Calculated properties

r2SCAN+rVV10//rev-vdW-DF2 predicts that SiFI2(ads) → SiFI(ads) + I(ads) on hexagonal MoSi2(10-11) (Si termination) (remark: not checked against measurements; an adsorbate has partly split; the surface itself rearranges) has a reaction energy at infinite separation of the adsorbed species of -0.92 eV.

rev-vdW-DF2//r2SCAN+rVV10 gives the reaction AlH2* + F* → Al vacancy + AlH2F(g) at a top Al atom (originally bonded to 3 F and 3 O) on fluorinated α-Al2O3(0001), with 10.2 F per nm² (in a rebuilt form of the surface, 1.37 nm² cell) (remark: not checked against measurements; a state may be metastable; the starting site has a lower form; the surface has many rebuilt forms, and lower ones may exist) a desorption energy of the etching product of 3.10 eV.

transition-state theory on ωB97M-V//r2SCAN+rVV10 gives the reaction C5H9O2* + H* → tBuCOOH at a full inhibitor layer of pivalic acid (bound by tBuCOOH + OH* → C5H9O2* + H2O; 3.3 per nm²) on amorphous HfO2 with 6.7×10¹⁴ OH/cm² (A = 1.19 nm² per cell) (remark: r2SCAN+rVV10 missed its lab check on layers' densities and losses; from a constrained structure, not a true saddle; one patch of a glass that a learned potential made; with estimated vibrations) an Arrhenius Ea of the forward reaction at 250 °C of 1.00 eV and a base-10 logarithm of the forward rate constant in s⁻¹ at 250 °C of 3.9.

r2SCAN + Landauer transport gives the bcc Mo(110) / I4/mmm Al4Ca(100) junction (stacking from bottom to top, 21:3 coincidence cell, strain ≤ 0.8%, close-packed rows rotated by 9° from one crystal to the next) (remark: this method missed its lab check on sharp joins of pure metals; an idealized interface) a resistance-area product of 2.76 fΩ m², an average reflection probability R for electrons incident from the lower Mo side of 80.2 %, a mean R for electrons entering the interface from the upper Al4Ca of 47.7 % and a ballistic Landauer conductance per unit area of 0.2318 ×10¹⁵ S/m².

binary-encounter-Bethe (BEB) theory on Hartree-Fock orbitals with an ωB97M-V threshold predicts that gaseous ZrCl3(Me-amd) (name: trichloro(N,N'-dimethylacetamidinato)zirconium) (remark: not checked against measurements; Hartree-Fock's electronic state may differ from DFT's) has a σ_ion (total, electron impact, 70 eV) of 25.8 Å², a σ_ion (total, electron impact, 100 eV) of 25.3 Å², a σ_ion (total, electron impact, 200 eV) of 20.1 Å², a σ_ion (total, electron impact, 500 eV) of 11.8 Å² and a σ_ion (total, electron impact, 1000 eV) of 7.16 Å².

RPBE gives Al_5 cluster on the clean distorted cubic TaN(100) surface (lowest-energy isomer identified, without surface reaction) (remark: the same calculation in r2SCAN+rVV10 missed its lab check; a larger cell may hold a lower, longer shape; a soft, vacancy-free slab, unlike the real crystal) a cluster binding energy per atom vs. separated adatoms on the surface (positive = bound) of 0.19 eV, an adatom detachment energy (one atom, final state an isolated adatom) of 0.24 eV, an excess energy per atom relative to the bulk metal of 0.34 eV, a binding energy per atom relative to free atoms (positive = bound) of 2.82 eV and a dissociation energy into adsorbed 3-atom and 2-atom clusters of 0.20 eV.

r2SCAN+rVV10//rev-vdW-DF2 gives NH2NH adsorbed on Mo(110) with an F precoverage of 7.1 nm⁻² (in-plane cell area 1.12 nm²) (remark: the same calculation in rev-vdW-DF2 missed its lab check on clean surfaces; the layer rearranges into a higher form than its reference, and a lower one may exist) a formation energy ΔEf with respect to gaseous NH3 and H2 of -0.22 eV and a ΔE_ads relative to the clean surface (positive = weaker adsorption) of 0.13 eV.

r2SCAN-D4/SMD//B3LYP-D4 predicts that the aqueous cleavage of the Si-O bond of Si(OSiH3)2F-OSiH3 (a cluster model of SiO2) by HF with HCl (3 further explicit waters, etchant at 1 mol/L, its parts already together, associative path) (remark: this method missed its lab check; the change with temperature is unreliable) has a log10 of the reaction rate per bond in 1/s from the Eyring equation at 80 °C with the preassociated etchant complex at 1 M of 2.0.

r2SCAN + Boltzmann transport with a constant relaxation time gives LaAu2Si2 (I4/mmm, No. 139) (DFT-r2SCAN optimised crystal structure) (remark: this method missed its lab check on Hall coefficients for a constant mean free path) a low-field ordinary Hall constant at 295 K for a field applied along the a direction (positive if hole-like) of 2.83 ×10⁻¹⁰ m³/C, a RH (ordinary, B → 0, B ∥ c, T = 295 K, negative if electron-like) of 0.500 ×10⁻¹⁰ m³/C and a directionally averaged low-field Hall coefficient R0 at T = 295 K of 2.05 ×10⁻¹⁰ m³/C.

r2SCAN+rVV10 predicts that Mg/Ta co-substituted wurtzite AlN with cation-site fractions of 16.7% Mg and 8.33% Ta ((0001) film, equibiaxial strain +2%, one SQS realization (Al36Mg8Ta4N48), single polarization domain) (remark: this method missed its lab check) has an out-of-plane d33,f of a substrate-clamped film of 10.55 pm/V.

optB88-vdW//r2SCAN+rVV10 gives MoO2Cl2 adsorbed on a full inhibitor layer of pivalic acid (bound by tBuCOOH + NH2* → C5H9O2* + NH3; 3.4 per nm²) on NH2/NH-terminated amorphous Si3N4 (4.3 NH2/nm², 4.3 NH/nm²) (A = 1.16 nm² per cell) (remark: not checked against measurements; one patch of a glass that a learned potential made; the slab has a lower form) an energy change on adsorption of the intact molecule (negative if bound) of -0.42 eV.

DFT-PBEsol gives CdI2-type nickel ditelluride (DFT-r2SCAN optimised crystal structure) (remark: without dispersion, so weakly bound layers or chains may lie too far apart) a specific Sharvin conductance, (0001) plane of 0.534 ×10¹⁵ S/m², a specific Sharvin conductance, (10-10) plane of 0.556 ×10¹⁵ S/m², a specific Sharvin conductance, (11-20) plane of 0.567 ×10¹⁵ S/m² and a specific Sharvin conductance, (10-11) plane of 0.543 ×10¹⁵ S/m².

B2GP-PLYP-D3(BJ)//ωB97X-D3(BJ) gives dissociative ionization of gaseous SnH2I2 into SnHI2 + H⁺ + 2 e⁻ by electron impact (remark: not checked against measurements) a thermochemical threshold Eth(0 K) of 16.36 eV.

r2SCAN ΔSCF on r2SCAN+rVV10 geometries gives an I atom (bonded to H, and to Ir of the surface; donating an H bond to O) of intact adsorbed HI on Ir(111) with a quarter monolayer of O adsorbed at fcc hollows in a (2×2) pattern (areal coverage of 0.98 per square nanometer) (remark: not checked against measurements; at best metastable, as a reacted form is lower) an I 3d5/2 core-electron binding energy shift (ΔCEBE) relative to I bound to H in an isolated HI molecule once the adsorbate-free substrate's work function is added of -1.20 eV, an I 3d5/2 BE shift, initial-state part (adsorbate-free surface WF added, reference: I bonded to H in gas-phase HI) of 2.08 eV and a core-hole screening part of the I 3d5/2 CLS relative to I bonded to H in an isolated HI molecule, with the pre-adsorption surface work function added to the binding energy of -3.28 eV.

DFT-r2SCAN predicts that an O atom (bonded to 4 In; 3.78 Å from the defect) at an O vacancy (charge +2; the missing O was bonded to 4 In; nearest metals In at 2.1 Å, In at 2.3 Å, In at 2.7 Å, In at 2.9 Å and In at 3.2 Å) in amorphous In-Ga-Zn oxide (In:Ga:Zn = 10:1:1) (remark: such values missed their lab check; a learned potential made the glass) has a ¹⁷O NMR quadrupolar coupling parameter C_Q of -2.52 MHz and an electric field gradient asymmetry parameter of 0.58.

ωB97M-V//ωB97X-D3(BJ) predicts that the gas-phase dissociation InMe2(NHtBu)⁺ → InMe2 + NHtBu⁺ (rearranged) (remark: not checked against measurements) has a 0 K dissociation energy of 0.71 eV.